{"compound": "Ta3InB2 (tantalum indium boride)", "space_group": "P63/mmc", "method": "DFT (r2SCAN)", "boron 2p occupation number per atom": 2.6, "mean energy of the filled boron 2p states measured from the Fermi level [eV]": -3.27}
{"compound": "TlIn2AcBr6 (thallium indium actinium bromide)", "space_group": "R3", "method": "hybrid DFT (HSE06)", "calculated E_g^dir [eV]": 3.48, "calculated band gap with SOC [eV]": 3.23, "calculated lowest direct energy gap with spin–orbit effects [eV]": 3.31}
{"compound": "Sr2MgPd4Ge3 (strontium magnesium palladium germanide)", "space_group": "P-4m2", "method": "DFT (r2SCAN)", "average Bader charge of Sr [e]": 1.40, "average Bader charge of Mg [e]": 1.50, "average Bader charge of Pd [e]": -0.94, "average Bader charge of Ge [e]": -0.18}
{"compound": "Cu2GaInPd2Zr2", "space_group": "P-4m2", "method": "DFT (r2SCAN)", "imaginary dielectric function ε_2 (interband only) at 0.5 eV": 13, "imaginary dielectric function ε_2 (interband only) at 0.75 eV": 25, "imaginary dielectric function ε_2 (interband only) at 1 eV": 32, "imaginary dielectric function ε_2 (interband only) at 1.25 eV": 28, "imaginary dielectric function ε_2 (interband only) at 1.5 eV": 23, "imaginary dielectric function ε_2 (interband only) at 2 eV": 14}
{"compound": "Ca8Ga2Si (calcium gallium silicide)", "space_group": "C2/m", "method": "DFT (r2SCAN)", "C46 [GPa]": 1.3}
{"compound": "Ca-La-Al compound CaLa14Al", "space_group": "P4/mmm", "method": "DFT (r2SCAN)", "bulk modulus B [GPa]": 23}
{"compound": "Cr-Ni-Zn compound CrNi4Zn3", "space_group": "P4/mmm", "method": "DFT (r2SCAN)", "Fermi-level DOS projected onto Cr 3d orbitals (per eV per Cr atom)": 1.03, "Fermi-level DOS projected onto Ni 3d orbitals (per eV per Ni atom)": 0.63, "Fermi-level DOS projected onto Zn 3d orbitals (per eV per Zn atom)": 0.011}
{"compound": "CaY2Ga2", "space_group": "P4/mbm", "method": "DFT (r2SCAN)", "NN Ga–Ga separation [Å]": 2.66, "shortest Y–Ga distance [Å]": 3.10, "shortest Ca–Ga distance [Å]": 3.17}
{"compound": "Pb2MnUO6 (lead manganese uranium oxide)", "space_group": "C2/m", "method": "r2SCAN+U shifted to the HSE06 gap", "calculated onset–gap separation (E_onset − E_gap) [eV]": 0.72, "direct absorption onset at α = 10 μm⁻¹ [eV]": 3.26, "direct-transition absorption coefficient α(589 nm) [per μm]": 0.00, "ideal solar cell efficiency for a 0.5 μm thick absorber with direct absorption only [%]": 7.9}
{"compound": "Ba2NbVS6 (barium niobium vanadium sulfide)", "space_group": "C2/m", "method": "r2SCAN shifted to the HSE06 gap", "calculated onset–gap separation (E_onset − E_gap) [eV]": 0.24, "direct absorption onset at α = 10 μm⁻¹ [eV]": 1.61, "direct-transition absorption coefficient α(589 nm) [per μm]": 27, "ideal solar cell efficiency for a 0.5 μm thick absorber with direct absorption only [%]": 26.6}
{"compound": "NiRuZnAl", "space_group": "Pmmm", "method": "DFT (r2SCAN)", "shear elastic modulus [GPa]": 101, "Young's modulus of elasticity [GPa]": 258, "Poisson's ratio": 0.28, "crystal density [g/cm3]": 8.35, "inverse volume compressibility [GPa]": 194, "Ranganathan–Ostoja-Starzewski anisotropy index": 0.65}
{"compound": "KOsF6", "space_group": "R-3", "method": "DFT (r2SCAN)", "cohesive energy per atom with spin-orbit coupling (SOC) [eV atom⁻¹]": 4.15}
{"compound": "SrMo6S8 (strontium molybdenum sulfide)", "space_group": "R-3", "method": "hybrid DFT (HSE06)", "calculated E_g^dir [eV]": 0.31}
{"compound": "AlCuGa2Ir2Ti3", "space_group": "Amm2", "method": "DFT (r2SCAN)", "shortest Cu–Al distance [Å]": 2.48, "shortest Cu–Ga distance [Å]": 2.49, "shortest Ir–Al distance [Å]": 2.59, "shortest Ti–Ir distance [Å]": 2.66}
{"compound": "Mg-Au-Zn compound MgAu6Zn2", "space_group": "P-3m1", "method": "DFT (r2SCAN)", "absorptive part ε_2 of the interband dielectric function averaged from 800 to 2500 nm": 33}
{"compound": "Li4PaNp3Te8", "space_group": "R-3m", "method": "r2SCAN+rVV10", "magnetic moment per atom [μB per atom]": 0.88}